Computed values

Crystal; Case; Method; Remark; ΔE_B(Si 2p) w.r.t. perfect bulk (initial-state approx., 1 atom, 4.3 Å from defect center) [eV]
silicon-I; O_Si defect, q = 0; r2SCAN meta-GGA; "such values missed their lab check; one k-point can split like atoms by about 0.3 eV; the frozen core may make Si's shifts 10 to 20% too large"; -0.08